- Ti2TaNiPd2Ge3 (space group Amm2): LDA (remark: doubtful: it includes the strain energy of another functional's geometry) formation energy referenced to the Amm2 phases of Ti2TaPd3Ge3 and Ti2TaNi3Ge3 2.2 meV atom⁻¹